DFT results

Task: estimate the PBEsol on rescaled r²SCAN geometries (VASP) result for lead at a substitutional germanium site at the extrinsic stacking fault on the (111) plane in Ge in Fd3̄m, cubic (charge 0) (remark: not checked against measurements).
Answer: segregation energy (on the site nearest the fault plane, negative if bound) 0.000 eV and segregation energy (on the lowest site near the fault, negative if bound) -0.040 eV

Q: What does PBEsol + a Boltzmann size-effect model give for MoPt₂ intermetallic in Immm, orthorhombic ((110) top surface, current along [1-11], single crystal with fully diffuse surfaces) (remark: not checked against measurements; its bulk resistivity comes from a calculation that missed its lab check; the lattice has imaginary phonons at 295 K in one or more functionals)?
A: The thin-film resistivity at 295 K (5 nm thick) is 38.2 μΩ cm, the thin-film resistivity at 295 K (10 nm thick) is 30.2 μΩ cm and the thin-film resistivity at 295 K (20 nm thick) is 26.1 μΩ cm.

Q: What does rev-vdW-DF2//r²SCAN+rVV10 give for the etch step (*O)3Si(OH) + HCl(g) → (*O)2SiCl(OH) + *OH (HCl breaking the Si-O back bond) on hydroxylated (101) surface of α-cristobalite SiO₂ with 4.9 single silanol groups nm⁻² (1.63 nm² cell) (remark: r2SCAN+rVV10 missed its lab check on barriers)?
A: The activation barrier (from the adsorbed state) is 1.34 eV, the transition-state energy (relative to the separated reactants) is 0.94 eV, the reverse barrier is 0.01 eV and the overall barrier (largest rise from any state to a later one) is 1.34 eV.

Task: estimate the rev-vdW-DF2 result for CH₂NH₂* → CH₂NH* + H* on the Si-terminated NbSi₂(101̄2) surface.
Answer: N-H distance in the transition state (breaking bond) 1.60 Å, magnitude of the transition state's imaginary frequency (rigid slab) 1112 cm-1, net Bader charge on the adsorbate in the transition state -1.15 e and zero-point correction to the forward barrier -0.23 eV

Task: estimate the r²SCAN result for polar orthorhombic (Pca21) ZrO₂ with Sn on 25% of the cation sites (stress-free, one quasi-random Zr24Sn8O64 cell, uniform polarization reversal with oxygen crossing the cation planes, through Pbcm) (remark: the same calculation in r2SCAN+rVV10 missed its lab check; real films switch at far lower fields).
Answer: intrinsic coercive field from the path's steepest slope (forward) 14.2 MV/cm and intrinsic coercive field from the path's steepest slope (backward) 13.9 MV/cm

Task: estimate the harmonic transition-state theory on RPBE//rev-vdW-DF2 result for the reaction Mo(CH2CHCH2)Cp(CO)2* + O* → Mo(CH2CHCH2)(CO)2* + cyclo[CH(O)CHCHCHCH]* on Mo(110) (remark: the saddle is only one stage's, and another may be higher; DFT didn't follow the whole path).
Answer: log10 of the forward rate constant in s⁻¹ (200 °C, per site at unit coverages) -25.2, log10 of the forward rate constant in s⁻¹ (300 °C, per site at unit coverages) -18.5, log10 of the forward rate constant in s⁻¹ (400 °C, per site at unit coverages) -13.9 and log10 of the backward rate constant in s⁻¹ (300 °C, per site at unit coverages) -7.7

Task: estimate the r²SCAN+rVV10 on rescaled r²SCAN geometries result for Hᵢ in RuAl intermetallic in Pm3̄m, cubic (under 1 bar of H2, if no compound forms) (remark: not checked against measurements).
Answer: log10 of the solubility in H atoms per host atom (100 °C) -7.8, log10 of the solubility in H atoms per host atom (400 °C) -5.6 and log10 of the solubility in H atoms per host atom (800 °C) -4.6

Task: estimate the r²SCAN result for the N vacancy at the top of the slip by 1/2[1-10] on (110) in TiN in Fm-3m (remark: not checked against measurements).
Answer: segregation energy (on the site nearest the fault plane, negative if bound) 0.059 eV and segregation energy (on the lowest site near the fault, negative if bound) 0.006 eV

Task: estimate the RPBE on r²SCAN+rVV10 geometries result for one Ir atom on free-standing monolayer h-BN with a single B vacancy, at 6% biaxial tension (remark: not checked against measurements; leaving the opening costs more).
Answer: barrier to pass through the sheet from where it lands 0.87 eV

Q: What does r²SCAN+rVV10 give for the reaction MoF6 → MoF5* + F* on ruthenium (0001) surface with an ordered (2×2) oxygen adlayer in hcp hollows at 1/4 monolayer coverage (1.01 nm² cell)?
A: The Bader charge of the reacting Mo atom at the transition state is 2.70 e and the Bader charge of the reacting F atom at the transition state is -0.66 e.

Task: estimate the RPBE on r²SCAN+rVV10 geometries result for a shorted capacitor of polar (Pca21) Hf0.5Zr0.5O2 (001) on W(110) and under Mo(110) (8 cation planes thick, ordered alloy, bcc W and bcc Mo strained to fit the film, abrupt single-domain model, polarization counted from cubic fluorite, polarized away from the top interface) (remark: the same calculation in HSE06 missed its lab check; sensitive to the k-mesh).
Answer: electron barrier (interface that the polarization points away from) 1.48 eV, electron barrier (interface that the polarization points toward) 1.67 eV, hole barrier (interface that the polarization points away from) 2.68 eV and hole barrier (interface that the polarization points toward) 2.49 eV

Q: What does r²SCAN+rVV10 on rescaled rev-vdW-DF2 geometries give for S in place of one Cu atom in the top plane of the Cu(111) surface (remark: the same calculation in rev-vdW-DF2 missed its lab check on pure metals)?
A: The substitution energy (S taken from gaseous H2S minus H2, Cu returned to solid Cu) is -0.81 eV and the segregation energy (from the like site 4.1 Å deep, negative if this site is favored) is -1.53 eV.

Task: estimate the RPBE//rev-vdW-DF2 result for SiH adsorbed on Co/Si-terminated CoSi₂(110) (1.21 nm² cell) (remark: not checked against measurements).
Answer: mean formation energy per adsorbate (0.8 per nm², against SiH4(g) and H2(g)) -0.63 eV, mean formation energy per adsorbate (2.5 per nm², against SiH4(g) and H2(g)) -0.53 eV, mean formation energy per adsorbate (4.9 per nm², against SiH4(g) and H2(g)) -0.51 eV, mean formation energy per adsorbate (7.4 per nm², against SiH4(g) and H2(g)) -0.49 eV, mean formation energy per adsorbate (9.9 per nm², against SiH4(g) and H2(g)) -0.42 eV and mean formation energy per adsorbate (10.7 per nm², against SiH4(g) and H2(g)) -0.35 eV

Q: What does ωB97M-V//r²SCAN+rVV10 give for the reaction Al* + CH3OH(g) → Al(OCH3)* + H* (on O) at a top Al atom (originally bonded to 3 O) on bare amorphous Al2O3 (1.11 nm² cell) (remark: not checked against measurements; one patch of a glass that a learned potential made)?
A: The reaction energy of the ligand's uptake is -1.93 eV.

Q: What does detailed balance with unit sticking on r²SCAN+rVV10//rev-vdW-DF2 give for Ir(EtCp)(cod) adsorbed on Al/Ir-terminated IrAl(110) (cod: 1,5-cyclooctadiene) (remark: the same calculation in rev-vdW-DF2 missed its lab check on binding energies)?
A: The log10 of the desorption rate constant in s⁻¹ (200 °C) is 6.0, the log10 of the desorption rate constant in s⁻¹ (300 °C) is 8.0 and the log10 of the desorption rate constant in s⁻¹ (400 °C) is 9.5.

Task: estimate the PBE0-D3(BJ)//ωB97X-D3(BJ) result for Cl⁻ production by DEA to gas-phase CoFCl₂ with CoFCl as the neutral fragment (remark: not checked against measurements).
Answer: thermochemical threshold energy at 0 K -1.45 eV

Q: What does HSE06-D3//r²SCAN+rVV10 give for SiMe4 adsorbed on AlN(0001), with NH2 on three in four of the top Al atoms and NH3 on the rest (coverage 1.00 per nm², intact) (remark: not checked against measurements; the slab has an unscreened polarization field)?
A: The adsorption energy (negative if bound) is -0.40 eV.

Q: What does transition-state theory on optB88-vdW//r²SCAN+rVV10 give for the reaction [C6H13S]* + HfCp(NMe2)3 → NMe2* + [C6H13S]Hf(C5H5)(NMe2)2 (HfCp(NMe2)3 = (cyclopentadienyl)tris(dimethylamido)hafnium) at a full inhibitor layer of hexanethiol (bound by HexSH + OH* → C6H13S* + H2O; 4.2 per nm²) on amorphous HfO₂ with 6.7 OH/nm² (1.19 nm² cell, gas at 10 Pa) (remark: not checked against measurements; a higher saddle may lie on the way; from a constrained structure, not a true saddle; in the adsorbed product the ligand only bridges to the surface; one patch of a glass that a learned potential made; other bonds change too; with estimated vibrations)?
A: The log10 of the reverse rate constant in s⁻¹ (250 °C) is 11.8.

Task: estimate the r²SCAN result for monoclinic (P21/c) ZrO2 with uncompensated vacancies on 1.56% of the O sites (clamped to the polar phase's (111) plane at 0% biaxial strain, in its own lowest orientation, Zr32O63 cell) (remark: not checked against measurements; the monoclinic phase is strongly distorted).
Answer: mean static permittivity (at fixed strain) 26.4, static permittivity normal to the film (at fixed strain, with its long axis at about 55° to the film's normal, its twofold axis at about 55° to the film's normal and the normal within its acute angle) 22.5, mean optical permittivity 5.03, lowest principal static permittivity (at fixed strain) 17.2, middle principal static permittivity (at fixed strain) 24.8 and highest principal static permittivity (at fixed strain) 37.1

Q: What does rev-vdW-DF2 give for RhO(acac)* on Rh(111) (acac: acetylacetonate)?
A: The net Bader charge on the adsorbate is -0.48 e, the work function change on adsorption (one adsorbate per 1.01 nm²) is -0.98 eV and the highest harmonic wavenumber of the adsorbate is 3046 cm-1.

Task: estimate the ωB97M-V//ωB97X-D3(BJ) result for the gas-phase dissociation HfCl(NH2)⁻ → HfCl + NH2⁻ (remark: not checked against measurements).
Answer: dissociation energy at 0 K 4.52 eV

Q: What does r²SCAN+rVV10 give for yttrium-doped wurtzite AlN (16.7% of cation sites) with dopants only in alternate basal planes (stress-free, Al40Y8N48 cell, single domain) (remark: this method missed its lab check)?
A: The piezoelectric constant d33 is 7.9 pm/V, the piezoelectric constant d31 is -3.4 pm/V, the piezoelectric constant d15 is -4.7 pm/V and the piezoelectric constant d33,f of a clamped film (along c) is 5.25 pm/V.

Q: What does r²SCAN give for Pt in Fm-3m (in shear on (110) along [001], other stresses relaxed) (remark: a lower, probably false magnetic state was set aside; past the first instability in r2SCAN)?
A: The distance between the Pt-Pt neighbours that the load stretches most (at 7% shear strain) is 2.871 Å, the distance between the Pt-Pt neighbours that the load stretches most (at 10.5% shear strain) is 2.925 Å, the distance between the Pt-Pt neighbours that the load stretches most (at 12.2% shear strain) is 2.955 Å, the distance between the Pt-Pt neighbours that the load stretches most (at 13.1% shear strain) is 2.970 Å, the distance between the Pt-Pt neighbours that the load stretches most (at 14% shear strain) is 2.986 Å and the distance between the Pt-Pt neighbours that the load stretches most (at 15.8% shear strain) is 3.019 Å.

Task: estimate the r²SCAN result for an O atom (neighbours Zn at 1.90 Å (which has 4 O), In at 2.07 Å (5 O), In at 2.08 Å (4 O); 2.48 Å from the defect) at an O vacancy holding two H (charge +1; as two H on metals; the missing O was bonded to 2 In and 1 Ga; nearest metals Ga at 1.7 Å, In at 2.0 Å, In at 2.4 Å, Ga at 3.3 Å and Zn at 3.9 Å) in amorphous InGaZnO4 of low density (4.75 g/cm³) (remark: a learned potential made the glass; the structure isn't a minimum in HSE06; this form is never the stable one in HSE06).
Answer: net s spin on the atom (in its PAW sphere) 0.004 electrons and net p spin on the atom (in its PAW sphere) 0.043 electrons

Task: estimate the LAK on r²SCAN geometries result for an In atom (bonded to 6 O; 3.39 Å from the defect) at interstitial H (charge -1; as a hydroxyl; nearest metals In at 2.7 Å, In at 2.8 Å, In at 2.9 Å, Ga at 2.9 Å and Ga at 2.9 Å) in amorphous indium gallium zinc oxide with an atomic ratio of In:Ga:Zn = 2:1:1 (remark: such values missed their lab check, which had only other elements; a learned potential made the glass; metals trap two of the electrons, and in HSE06 such forms are almost never as stable as charge +1; includes a lasting rearrangement of the glass; the sign means little, as η is near 1).
Answer: quadrupole coupling C_Q of ¹¹⁵In -153 MHz

Task: estimate the r²SCAN + one-dimensional multiphonon theory with HSE06 coupling result for Va_Ga in β-Ga₂O₃ in C2/m, monoclinic (on the Ga site with 4 O neighbours at a mean 1.84 Å, net spin 1 μB at charge 0 and 2 μB at charge -1, in a metastable form at charge 0) (remark: one charge is never the lowest (negative U); may be a broken-symmetry spin state; the host also self-traps holes; from an extrapolated curve; other routes probably dominate; such values missed their lab check badly, and real capture can be far faster).
Answer: direct multiphonon capture cross-section at 300 K (hole capture at charge -1) 2.9e-15 cm²

Q: What does r²SCAN give for C substituting for Si at the coincidence interface of B20 CoSi(001) with N-terminated TiN(111) (substituting for Si 0.3 Å from the interface plane, one solute atom per 1.15 nm², matched at 6:15 surface cells, rotated by 0°, TiN strained by 1.5% and -2.4%) (remark: not checked against measurements; an idealized interface, with no sites tried inside the TiN; may not be fully relaxed; the host has moments that may be an artifact; the interface was relaxed in a higher electronic state; the solute relaxes over 1 Å off that site)?
A: The segregation energy from a substitutional site in bulk CoSi (negative if bound) is -1.56 eV.

Task: estimate the ωB97X-D3(BJ) result for gaseous PtMe2⁺ (doublet, cation of: dimethylplatinum).
Answer: Pt-C distance (center to ligand) 1.997 Å and C-Pt-C angle 102 degrees

Task: estimate the r²SCAN+rVV10 result for 12.5 cat.% Al + 6.25 cat.% Ce co-doped tetragonal Hf₀.₅Zr₀.₅O₂ (P42/nmc) with compensating O vacancies on 3.12% of O sites (stress-free, one quasi-random Hf13Zr13Al4Ce2O62 cell) (remark: not checked against measurements; the tetragonal cell is distorted, and is tetragonal only on average).
Answer: Hill bulk modulus 187 GPa and Hill shear modulus 67 GPa

Task: estimate the ωB97X-D3(BJ) result for gaseous TiMeCl2⁺ (singlet, cation of: dichloro(methyl)titanium).
Answer: Hirshfeld charge on the Ti atom 0.84 e, Hirshfeld charge on the methyl ligand 0.11 e and Hirshfeld charge on each Cl atom 0.03 e

Task: estimate the HSE06 ΔSCF on r²SCAN geometries result for a Zn atom (neighbours O at 2.00, 2.01 and 2.02 Å; H at 1.67 Å; nearest metal Zn at 2.80 Å; 1.67 Å from the defect) at interstitial H (charge -1; as H on metal; nearest metals Zn at 1.7 Å, Zn at 1.7 Å, Zn at 2.5 Å, Zn at 2.7 Å and Zn at 2.8 Å) in non-crystalline In-Zn oxide of metal composition In:Zn = 1:3 (remark: not checked against measurements; a learned potential made the glass; usually not the lowest form at this charge; without the cell's charged background, about 0.2 eV higher per unit of positive charge).
Answer: core-level Zn 2p binding-energy shift (relative to its element's mean in the defect-free film) -0.01 eV

Q: What does r²SCAN+rVV10 give for a 5-atom Ir cluster on bare TiC(100) (lowest flat-lying form)?
A: The shortest Ir-Ir distance within the cluster is 2.44 Å, the shortest distance to a surface C atom is 1.92 Å, the net Bader charge on the cluster is -1.00 e, the net Hirshfeld spin moment on the cluster is 1.0 μB and the adhesion energy against the free cluster frozen in this shape (positive if bound) is 14.57 eV.